DFT results

[r2SCAN+rVV10] cesium tetrabromocuprate (Cs2CuBr4) (space group No. 62): rate of change of the band gap with pressure = -107 meV/GPa, calculated dE_g/d ln V = 1.60 eV, calculated dE_g^dir/d ln V = 1.64 eV, d ln μ/d ln V of the magnetic moment μ = 0.11, bulk modulus under hydrostatic loading = 14.9 GPa
[DFT-r2SCAN] YGaGe (space group No. 9): yttrium electric field gradient (Vzz) = 1.11 ×10²¹ V/m², asymmetry parameter η of the Y EFG tensor = 0.39, gallium electric field gradient (Vzz) = -2.35 ×10²¹ V/m², asymmetry parameter η of the Ga EFG tensor = 0.41, unsigned quadrupole coupling constant (QCC) of Ga = 9.72 MHz, frequency of the uppermost Ga NQR line = 5.00 MHz
[DFT-r2SCAN] La3Rh2Al9 (space group No. 71): optical absorption per unit volume of a small spherical particle in water between 400 and 700 nm = 14 μm²/μm³, optical absorption per unit volume of a small spherical particle in water between 700 and 1350 nm = 4.2 μm²/μm³
[r2SCAN+rVV10] Cs3AcU2S9 (space group No. 164): nearest-neighbour bond length d(U–S) = 2.49 angstrom, nearest-neighbour bond length d(Ac–S) = 2.91 angstrom, nearest-neighbour bond length d(Cs–S) = 3.71 angstrom
[DFT-r2SCAN] ThNiPH (space group No. 129): interband contribution to ε2 at 0.5 eV = 14, interband contribution to ε2 at 0.75 eV = 8.7, interband contribution to ε2 at 1 eV = 12, interband contribution to ε2 at 1.25 eV = 27, interband contribution to ε2 at 1.5 eV = 32, interband contribution to ε2 at 2 eV = 24
[DFT-r2SCAN] Y6GeC2Se3 (space group C2/m): optical absorption per unit volume of a small spherical particle in water between 400 and 700 nm = 13 μm²/μm³, optical absorption per unit volume of a small spherical particle in water between 700 and 1350 nm = 5.1 μm²/μm³
[DFT-r2SCAN] Cu2Au4Zn (space group I4/mmm): E_form = -0.07 eV atom⁻¹
[r2SCAN shifted to the HSE06 gap] Na3MnCr3S8 (space group R-3m): calculated onset energy in excess of the band gap Eg = 0.62 eV, absorption threshold for vertical transitions at α = 10 μm⁻¹ = 2.15 eV, α_direct at λ = 589 nm = 8.7 per μm, ideal PCE at 0.5 μm absorber thickness (direct transitions only) = 15.1 %